Within LDA, orthorhombic RbCN (No. 59) is found to have a polycrystalline shear wave velocity of 1.386 km/s and an elastic Debye temperature θ<sub>D</sub> of 162.6 K. Within PBEsol, tetragonal RuMn (No. 123) is found to have a polycrystalline shear wave velocity of 3.926 km/s and an elastic Debye temperature θ<sub>D</sub> of 563.0 K. Within PET-MAD-S 1.6 (machine-learned potential), orthorhombic BaSrMg<sub>2</sub>Ag<sub>2</sub> (No. 65) is found to have a polycrystalline shear wave velocity of 1.786 km/s and an elastic Debye temperature θ<sub>D</sub> of 191.5 K. Within PET-OMat-S (machine-learned potential), orthorhombic Cu<sub>2</sub>InBSe<sub>4</sub> (No. 39) is found to have a polycrystalline shear wave velocity of 2.171 km/s and an elastic Debye temperature θ<sub>D</sub> of 261.5 K. monoclinic InScGe<sub>2</sub>O<sub>7</sub> (No. 5) was studied in PBEsol, where its polycrystalline shear wave velocity equals 3.143 km/s and its elastic Debye temperature θ<sub>D</sub> equals 450.4 K. tetragonal Mn<sub>7</sub>CuO<sub>8</sub> (No. 123) (at the lattice parameters of Mg<sub>7</sub>CuO<sub>8</sub>) was studied in PBEsol, where its polycrystalline shear wave velocity equals 2.663 km/s and its elastic Debye temperature θ<sub>D</sub> equals 424.6 K. In2ScAlO6 (C2/m) was studied in PBEsol, where its polycrystalline shear wave velocity equals 3.852 km/s and its elastic Debye temperature θ<sub>D</sub> equals 575.0 K. Within r2SCAN, tetragonal Y<sub>2</sub>Mn<sub>3</sub>RuSi<sub>4</sub> (No. 115) is found to have a polycrystalline shear wave velocity of 3.846 km/s and an elastic Debye temperature θ<sub>D</sub> of 503.0 K.